rVV10 predicts that the point defect Se_Ga⁰ (site 6 of 7) in ordered Ga0.875Al0.125Se (P3m1, No. 156) (supercell of 48 atoms) (remark: doubtful: the moment doesn't fit the electron count, so bands are partly filled on this k-mesh) has a net magnetic moment of the simulation cell (spin only) of 0.808 μ_B and a largest atomic spin magnetic moment of 0.172 μ_B.
DFT-LDA gives the point defect Li_Si in D03 Fe3Si (substitution level 1/8) (remark: doubtful) a net magnetic moment of the simulation cell (spin only) of 30.79 μ_B.
r2SCAN+rVV10 predicts that the point defect Ag_W in hexagonal WO3 (P6/mmm, No. 191) (substitution level 1/6) (remark: doubtful: the moment doesn't fit the electron count, so bands are partly filled on this k-mesh) has a net magnetic moment of the simulation cell (spin only) of 1.222 μ_B and a largest atomic spin magnetic moment of 0.118 μ_B.
r2SCAN+rVV10 predicts that the point defect Fe_Ni (site 1 of 2) in Cs4CdNi3F12 (R-3m, No. 166) (substitution level 1/6) has a net magnetic moment of the simulation cell (spin only) of 14 μ_B and a largest atomic spin magnetic moment of 3.607 μ_B.
HSE06 hybrid DFT gives the point defect N_O in Sr3CaIrO6 (R-3c, No. 167) (substitution level 1/24) a net magnetic moment of the simulation cell (spin only) of 5 μ_B and a largest atomic spin magnetic moment of 0.835 μ_B.
r2SCAN meta-GGA gives the point defect Sc_Nb (3-fold site) in hexagonal perovskite Ba5Nb4O15 (substitution level 1/4) a net magnetic moment of the simulation cell (spin only) of 2 μ_B and a largest atomic spin magnetic moment of 0.632 μ_B.
EV93 predicts that the point defect Li_i⁰ in RbMgBiCl6 (P312, No. 149) (supercell of 27 atoms) has a net magnetic moment of the simulation cell (spin only) of 1 μ_B and a largest atomic spin magnetic moment of 0.474 μ_B.
DFT (PBEsol) predicts that W substituting for Ag in orthorhombic AgCNS (Pnnm) (1 in 8) (remark: doubtful) has a net magnetic moment of the simulation cell (spin only) of 1 μ_B.